Simulation summary

| Compound | Symmetry | Method | V/N [Å³ per atom] |
|---|---|---|---|
| In3GaPAs2Sb | Pm | MACE-MPA-0 (machine-learned potential) | 28.9 |